First-principles data

4H-SiC [P63mc], Pt on Si's site, 4H polytype, charge -1, spin 3/2, on the hexagonal site of Si, about C3v symmetry, nucleus: Si with 4 C at 1.84 to 1.90 Å, 3.11 Å from the atom with the most spin, mean of 3 alike by DD-PBE0 on HSE06 geometries -> Voronoi spin population of the atom 0.023 electrons